Calculated properties

RPBE//rev-vdW-DF2 predicts that adsorbed Zn atom on Zn-precovered Ru(0001), precoverage 15.7 × 10¹⁴ cm⁻² (cell cross-section 1.59 nm^2) (remark: the same calculation in rev-vdW-DF2 missed its lab check on clean surfaces; the clean surface's cell may differ in width) has a coverage-induced change in adsorption energy from the clean surface (positive if weaker) of 1.02 eV.